Simulation summary

Pt2Cu3 in R-3m was studied in vdW-DF3-opt1, where its volume equals 13.2 Å³/atom.